Q: What does r2SCAN+DMFT at 600 K give for nickel sesquioxide (R-3) (double counting: following, bands: r2scan, kelvin: 600)?
A: The proportion of states on the magnetic ions at the poorer edge of the DMFT band gap, defined as 0 if the gap is absent or set by a broad band is 9 %.

Q: What does PBEsol+DMFT at 600 K with a fixed double counting give for the scandium titanium nitride Sc2TiN3 (I4/mmm)?
A: The proportion of states on the magnetic ions at the poorer edge of the DMFT band gap, defined as 0 if the gap is absent or set by a broad band is 0.00 %.

Q: What does PBEsol+DMFT at 600 K with a fixed double counting give for intermetallic NiPd (R-3m) (double counting: fixed, kelvin: 600)?
A: The proportion of states on the magnetic ions at the poorer edge of the DMFT band gap, defined as 0 if the gap is absent or set by a broad band is 0.00 %.

Q: What does PBEsol+DMFT at 600 K with a fixed double counting give for intermetallic Cr2Ga (P-3m1) (double counting: fixed, kelvin: 600)?
A: The proportion of states on the magnetic ions at the poorer edge of the DMFT band gap, defined as 0 if the gap is absent or set by a broad band is 0.00 %.